Compound; Case; Method; Remark; Average M–Cl_3c bond length on the negative polar face [angstrom]; Average Bader charge of 3-fold cation-coordinated chlorine at the negatively polarized surface [e]
vacuum-separated Hf0.5Zr0.5O2 (011) slab containing 8 cation planes and constructed from the non-centrosymmetric orthorhombic structure (space group Pca2_1); P ∥ c, alternating Hf/Zr planes, 3 HCl(ads)/37 Å² on each face; r2SCAN+rVV10; "not checked against measurements; it may have no barrier to the lower form; only metastable"; 2.78; -0.69